ordered SrMg2Ge1.5Si0.5 (P-4m2) was studied in r2SCAN meta-GGA, where its reflection dip wavelength λ_dip equals 700 nm and its R_min at the reflectivity dip equals 30 %.

Within r2SCAN meta-GGA, RuPt2Sn4 (R-3m) is found to have a reflection dip wavelength λ_dip of 620 nm and a R_min at the reflectivity dip of 49 %.